DFT results

Crystal	Symmetry	System	Theory	Remark	Result
monoclinic HfO2	P21/c	C on O's site next to Ti on Hf's site, charge -1, spin 1/2, on the O site with 4 Hf at a mean 2.20 Å, about C1 symmetry, nucleus: Ti with 6 O at 1.93 to 2.36 Å and 1 C at 1.98 Å, part of the defect, 1.98 Å from the atom with the most spin	r2SCAN on HSE06 geometries	this charge is never the stable one	atomic spin population (Voronoi partitioning) -0.023 electrons
4H-SiC	-	F on the C site complexed with vanadium on the Si site, 4H polytype, charge -1, spin 3/2, on the hexagonal site of Si and the quasi-cubic site of C, about Cs symmetry, nucleus: Si with 3 C at 1.86 to 1.93 Å, 2.77 Å from the atom with the most spin, mean of 2 alike	DD-PBE0 on HSE06 geometries	-	atomic spin population (Voronoi partitioning) 0.136 electrons
baddeleyite (ZrO$_2$)	-	Cl–Ga defect pair ($\mathrm{Cl_{O}}$–$\mathrm{Ga_{Zr}}$), charge -1, spin 1/2, on the O site with 3 Zr at a mean 2.09 Å, about C1 symmetry, nucleus: Ga with 5 O at 1.90 to 2.11 Å and 1 Cl at 2.34 Å, part of the defect, 4.63 Å from the atom with the most spin	r2SCAN on HSE06 geometries	this charge is never the stable one	atomic spin population (Voronoi partitioning) 0.000 electrons
hexagonal La2O3	P-3m1	Hf on La's site next to a vacancy of O, charge -3, spin 1, on the O site with 4 La at a mean 2.39 Å, about Cs symmetry, nucleus: La with 7 O at 2.39 to 2.82 Å, 6.58 Å from the atom with the most spin	DD-PBE0 on HSE06 geometries	the ground state is unsure	atomic spin population (Voronoi partitioning) -0.010 electrons
tetragonal SrTiO$_3$	-	Pd on the Ti site, charge -1, spin 1/2, about C1 symmetry, nucleus: Ti with 6 O at 1.80 to 2.06 Å, 3.91 Å from the atom with the most spin	r2SCAN on HSE06 geometries	some of the distortion may be the host's own	atomic spin population (Voronoi partitioning) 0.036 electrons
zinc-blende GaP	F-43m	Cd on Ga's site next to interstitial H, charge -1, spin 1/2, about C3v symmetry, nucleus: P with 3 Ga at 2.32 to 2.33 Å and 1 Cd at 2.50 Å, 5.6 Å from the atom with the most spin, mean of 3 alike	r2SCAN on HSE06 geometries	this charge is never the stable one	atomic spin population (Voronoi partitioning) 0.021 electrons
diamond cubic Si	No. 227	N–S defect pair ($\mathrm{N_{Si}}$–$\mathrm{S_{Si}}$), charge 0, spin 1/2, about C3v symmetry, nucleus: Si with 4 Si at 2.35 to 2.38 Å, 3.8 Å from the atom with the most spin, mean of 6 alike	PBEsol on HSE06 geometries	the cell is far too small for this state; sensitive to the k-mesh	atomic spin population (Voronoi partitioning) 0.011 electrons
diamond-cubic Ge	No. 227	As–vacancy defect pair ($\mathrm{As_{Ge}}$–$\mathrm{V_{Ge}}$), at the measured lattice, charge -2, spin 1/2, about Cs symmetry, nucleus: Ge with 4 Ge at 2.45 to 2.46 Å, 4.28 Å from the atom with the most spin, mean of 2 alike	r2SCAN on HSE06 geometries	probably depends on the cell's size; sensitive to the k-mesh	atomic spin population (Voronoi partitioning) 0.019 electrons
β-Si$_3$N$_4$	-	Mg–Ti defect pair ($\mathrm{Mg_{Si}}$–$\mathrm{Ti_{Si}}$), charge -1, spin 1/2, about C1 symmetry, nucleus: Ti with 4 N at 1.77 to 1.91 Å, part of the defect, 4.59 Å from the atom with the most spin	HSE06	-	atomic spin population (Voronoi partitioning) -0.001 electrons; d-orbital spin population in the atom's PAW sphere -0.001 electrons
zinc-blende GaAs	-	Mn on the Ga site, charge 0, spin 2, about C3v symmetry, nucleus: Ga with 4 As at 2.43 to 2.46 Å, 4.04 Å from the atom with the most spin, mean of 6 alike	r2SCAN on HSE06 geometries	-	atomic spin population (Voronoi partitioning) 0.014 electrons
alpha-Al$_2$O$_3$	No. 167	C–La defect pair ($\mathrm{C_{Al}}$–$\mathrm{La_{Al}}$), charge +2, spin 1/2, about C1 symmetry, nucleus: Al with 6 O at 1.84 to 1.97 Å, 3.75 Å from the atom with the most spin	PBEsol on HSE06 geometries	-	atomic spin population (Voronoi partitioning) 0.013 electrons
rutile TiO$_2$	-	Al–H defect pair ($\mathrm{Al_{Ti}}$–$\mathrm{H_{i}}$), charge -1, spin 1/2, about C1 symmetry, nucleus: Al with 6 O at 1.87 to 1.97 Å, part of the defect, 3.49 Å from the atom with the most spin	PBEsol on HSE06 geometries	-	atomic spin population (Voronoi partitioning) 0.000 electrons
tetragonal rutile SnO$_2$	-	Os on the Sn site, charge +3, spin 1/2, about D2h symmetry, nucleus: Os with 6 O at 1.85 to 1.89 Å, part of the defect and with the most spin	HSE06	-	atomic spin population (Voronoi partitioning) 0.674 electrons; atomic s spin population ρ$_s$ (PAW sphere) 0.049 electrons; p-orbital spin population in the atom's PAW sphere 0.006 electrons; d-orbital spin population in the atom's PAW sphere 0.689 electrons; f-projected spin magnetization within the atom's PAW sphere -0.010 electrons
bixbyite Y$_2$O$_3$	-	Hf–vacancy defect pair ($\mathrm{Hf_{Y}}$–$\mathrm{V_{Y}}$), charge -1, spin 1/2, on the Y site with 6 O at a mean 2.28 Å and the Y site with 6 O at a mean 2.28 Å, about C1 symmetry, nucleus: Y with 6 O at 2.21 to 2.37 Å, 2.28 Å from the atom with the most spin	PBEsol on HSE06 geometries	this charge is never the stable one	atomic spin population (Voronoi partitioning) -0.010 electrons
2H-AlN	-	Ge–Hf defect pair ($\mathrm{Ge_{Al}}$–$\mathrm{Hf_{Al}}$), charge +1, spin 1/2, about C1 symmetry, nucleus: Hf with 4 N at 2.02 to 2.08 Å, part of the defect, 2.89 Å from the atom with the most spin	HSE06	this charge is never the stable one	atomic spin population (Voronoi partitioning) 0.191 electrons; atomic s spin population ρ$_s$ (PAW sphere) 0.002 electrons; p-orbital spin population in the atom's PAW sphere 0.011 electrons; d-orbital spin population in the atom's PAW sphere 0.093 electrons
HfZrO4	Pc	F on O's site next to Sc on Hf's site, polar orthorhombic phase, Hf and Zr in alternate (001) planes, charge +1, spin 1/2, on the O site with 2 Hf and 1 Zr at a mean 2.11 Å, about C1 symmetry, nucleus: Hf with 7 O at 2.02 to 2.26 Å, 3.18 Å from the atom with the most spin	r2SCAN on HSE06 geometries	a lower, rearranged state exists	atomic spin population (Voronoi partitioning) -0.004 electrons
Si2N2O	Cmc21	Co on Si's site, charge -1, spin 2, about C1 symmetry, nucleus: Co with 1 O at 1.79 Å and 3 N at 1.88 Å, part of the defect and with the most spin	DD-PBE0 on HSE06 geometries	-	atomic spin population (Voronoi partitioning) 3.137 electrons
InGaZnO$_4$	No. 10	Re on the Ga site, Ga and Zn ordered in rows, charge +2, spin 1, about Cs symmetry, nucleus: Re with 5 O at 1.81 to 2.10 Å, part of the defect and with the most spin	DD-PBE0 on HSE06 geometries	-	atomic spin population (Voronoi partitioning) 1.433 electrons
wurtzite GaN	-	Al–Mn defect pair ($\mathrm{Al_{Ga}}$–$\mathrm{Mn_{Ga}}$), charge 0, spin 2, about Cs symmetry, nucleus: Mn with 4 N at 1.95 to 2.02 Å, part of the defect and with the most spin	PBEsol on HSE06 geometries	-	atomic spin population (Voronoi partitioning) 3.555 electrons
hafnon (HfSiO$_4$)	-	Ti–vacancy defect pair ($\mathrm{Ti_{Hf}}$–$\mathrm{V_{Si}}$), charge -1, spin 1/2, about C2v symmetry, nucleus: Ti with 6 O at 1.75 to 2.37 Å, part of the defect, 3.43 Å from the atom with the most spin	DD-PBE0 on HSE06 geometries	-	atomic spin population (Voronoi partitioning) 0.000 electrons
cubic In$_2$O$_3$	-	Ga–O defect pair ($\mathrm{Ga_{In}}$–$\mathrm{O_{i}}$), charge +1, spin 1/2, on the In site with 6 O at a mean 2.19 Å, about C1 symmetry, nucleus: O with 1 Ga at 1.96 Å and 3 In at 2.18 to 2.29 Å, 2.57 Å from the atom with the most spin	r2SCAN on HSE06 geometries	-	atomic spin population (Voronoi partitioning) 0.038 electrons
B4 ZnO	-	Rh on the Zn site, charge 0, spin 3/2, about C3v symmetry, nucleus: Rh with 4 O at 2.11 to 2.14 Å, part of the defect and with the most spin	DD-PBE0 on HSE06 geometries	-	atomic spin population (Voronoi partitioning) 2.339 electrons
α-quartz SiO$_2$	-	Zr–Cu defect pair ($\mathrm{Zr_{Si}}$–$\mathrm{Cu_{i}}$), charge 0, spin 1/2, about C1 symmetry, nucleus: Si with 4 O at 1.59 to 1.62 Å, 4.74 Å from the atom with the most spin	HSE06	this charge is never the stable one	atomic spin population (Voronoi partitioning) 0.002 electrons; atomic s spin population ρ$_s$ (PAW sphere) 0.001 electrons; p-orbital spin population in the atom's PAW sphere 0.001 electrons
hexagonal GeO$_2$	-	F–Si defect pair ($\mathrm{F_{O}}$–$\mathrm{Si_{Ge}}$), charge 0, spin 1/2, about C1 symmetry, nucleus: Si with 1 F at 1.60 Å and 3 O at 1.60 to 1.62 Å, part of the defect, 3.58 Å from the atom with the most spin	DD-PBE0 on HSE06 geometries	this charge is never the stable one	atomic spin population (Voronoi partitioning) 0.001 electrons